At the r2SCAN level, Zr at the Σ5 (310)[001] symmetric tilt grain boundary in fcc Cu (one solute atom per 0.81 nm²) (remark: not checked against measurements) shows a free surface segregation energy E_seg (bulk Cu substitutional reference, as-cleaved solute site, exothermic negative) of -0.34 eV.